Calculated properties

Ag1 Al3 Ti2 (space group R3̄m, no. 166), neutral He in an interstitial position, 24-atom cell, chemical potentials of the pure elements; optB86b-vdW (remark: doubtful: it includes the strain energy of another functional's geometry); defect formation energy: 2.58 eV
Cd1 Na2 S4 Si1 (space group I4̄2m, no. 121); PET-OMAD-S (machine-learned potential); bulk modulus: 32 GPa
Br1 Lu1 O1, Te incorporated on the Br sublattice in a sheet, Te doping level: 25%; PBEsol; theoretical gap between filled and empty levels: 0.000 eV
Fe1 Mo1 Ti2(110) slab (space group P4/mmm, no. 123), t_film = 4.3 Å; PBEsol; mean distance to the nearest neighbour: 2.405 Å; distance between the film's outermost nuclei: 2.315 Å; shortest distance between two atoms: 2.361 Å
Ca1 Ge1 Mg1(100) slab (space group Pnma, no. 62), t_film = 11.1 Å; HSE06; electron affinity: 1.77 eV
Nb1 Ru1 Ta2 (space group Fm3̄m, no. 225); HSE06; density of states within about 0.2 eV of the Fermi level: 0.581 states/eV per atom; mean Fermi velocity: 5.420 10⁵ m/s
Hf6 In1 N1(112̄0) slab (space group R3̄, no. 148), t_film = 4.2 Å; optB88-vdW; work function: 3.71 eV
Pb5 S3 Se1 Sn1 Te2 (space group Cm, no. 8); PET-OMat-S (machine-learned potential); highest zone-centre vibration of the computed cell: 192.8 cm⁻¹; energy of mixing from SnPb5S3Te3 and SnPb5S3Se3 in the Cm structure: -1.753 meV/atom
L12 YPd3 (space group Pm-3m), neutral Y vacancy, 32-atom cell; MS1; density of states within about 0.4 eV of the Fermi level: 0.807 states/eV per atom
Y4As3Te (space group P63/mmc), neutral As vacancy (site 2 of 2), 48-atom cell; r²SCAN; density of states within about 0.4 eV of the Fermi level: 0.297 states/eV per atom
Mg3PdAl3Sn2 (space group P-62m); r²SCAN; bulk modulus: 68 GPa
Bi1 O4 V1(100) slab (space group C2, no. 5), t_film = 12.6 Å; PBEsol; ionization potential: 7.95 eV